DFT results

orthorhombic FePtAuNi (space group Pmmm, orthorhombic), at 4 GPa; PET-OMat-S (machine-learned potential); volume: 14 Å^3/atom